Al₂Ru₂LaB in P4/mmm, #123, neutral Ru antisite on the Al site, calculated in a cell of 24 atoms by r²SCAN => mean outward displacement of first-shell atoms from the defect site -0.014 Å, maximum host-atom displacement Δr_max 0.096 Å
Sc3InGaN5 in Cm, neutral N interstitial, 30-atom cell, from the pure elements by LDA (remark: doubtful: it includes the strain energy of another functional's geometry) => formation energy E_f 1.9 eV
GeSi₅ in P-1, #2, P replacing Ge, 1-in-4 replacement by RPBE (remark: doubtful: it includes the strain energy of another functional's geometry) => substitutional energy 0.3 eV
(110)-oriented AuScGe surface in F-43m, #216, 4.4 Å thick film by PBE => mean NN distance 2.657 Å, vertical distance between the film's topmost and bottommost nuclei 2.534 Å, minimum atomic pair distance r_min 2.608 Å